First-principles data

Crystal  Symmetry  System  Method  Substitution energy E_sub [eV]
Zr₂HfB₆  P6/mmm, hexagonal  titanium substitutional on zirconium (Ti_Zr), 1/12 substitution  MACE-MPA-0 (machine-learned potential)  0.16